Calculated properties

PBE0-D3(BJ) predicts that gaseous RhH(PF3)4 has a minimum centre–ligand Rh–P bond length of 2.210 angstrom, a maximum Rh-P bond length (center to ligand) of 2.226 angstrom, a d(Rh-H), central atom to ligand of 1.593 angstrom, an IAO partial charge of the central Rh atom of 0.00 e and a Bader atomic charge at the Rh centre of -0.19 e.